CuGeO3 (C2/m) | EV93 (remark: not the ground state) | effective mass of electrons: 2.20 m_0
AtHfN (Pmmn), 2D slab, 1 ML | r2SCAN+D3(BJ) | effective mass of electrons: 0.27 m_0
Ga2TeS (P-3m1) | DFT (LDA) | effective mass of electrons: 0.15 m_0
Rb4RhO4 (C2/m) | DFT (PBEsol) (remark: doubtful) | effective mass of electrons: 3.79 m_0
Br2Cl4CsKMn (I-4m2) | TM | effective mass of electrons: 0.76 m_0
AsClSe (P3m1), 2D slab, 2-layer-thick film | DFT (LDA) | effective mass of electrons: 0.26 m_0
AsBaCaPSn (Cmc21) | DFT (PBEsol) (remark: doubtful) | effective mass of electrons: 0.29 m_0
Cd4S2SeTe (Cm) | LAK | effective mass of electrons: 0.14 m_0